DFT results

Y5P4Te [Immm] by r2SCAN meta-GGA → bulk elastic modulus 85 GPa
InCrWO₆ [P3̄1c] by r²SCAN+U → bulk elastic modulus 183 GPa
ZrAuZnGa [Pmmm] by r2SCAN meta-GGA → bulk elastic modulus 124 GPa
LaMgON [Pca2₁] by r2SCAN meta-GGA → bulk elastic modulus 99 GPa
YPtGa₃ [I4mm] by r2SCAN meta-GGA → bulk elastic modulus 105 GPa
karrooite (MgTi2O5) [Cmcm] by r2SCAN meta-GGA → bulk elastic modulus 178 GPa; vs lab value: bulk modulus = 158 GPa (karrooite, pseudobrookite type, disordered cations, isothermal, K' fixed at 4, high-pressure X-ray diffraction)
Sr₂PtIn₂ [C2/m] by r2SCAN meta-GGA → bulk elastic modulus 43 GPa
double perovskite La₂ZnMnO₆ by r²SCAN+U → bulk elastic modulus 164 GPa
Bi₄SnS₇ [P3̄m1] by r²SCAN+rVV10 → bulk elastic modulus 38 GPa
C₁₄H₁₂Cl₂N₂O [P1̄] by r²SCAN+rVV10 → bulk elastic modulus 13 GPa
Hf₂O [Pnnm] by r2SCAN meta-GGA → bulk elastic modulus 183 GPa
V₂Ni₃Si [R3̄m] by r2SCAN meta-GGA → bulk elastic modulus 198 GPa
InSn₂Bi [Pmmn] by r²SCAN+rVV10 → bulk elastic modulus 54 GPa
Nd(HF)(BF₄)₂F [P2₁/m] by r2SCAN meta-GGA → bulk elastic modulus 44 GPa
Fe₂Pt [C2/m] by r2SCAN meta-GGA → bulk elastic modulus 196 GPa
ordered Hf₀.₂Zr₀.₈C [I4/mmm] by r2SCAN meta-GGA → bulk elastic modulus 234 GPa